{"formula": "Sc3AlTe4Se2", "sg": "I41/amd", "case": "interstitial Cu", "xc": "r2SCAN+rVV10", "change in the cell's net magnetic moment due to a single copper interstitial [μ_B]": 0.00}
{"formula": "Mg2Sc7InTiTe14Se2", "sg": "#160", "case": "Cu_i", "xc": "r2SCAN+rVV10", "change in the cell's net magnetic moment due to a single copper interstitial [μ_B]": 1}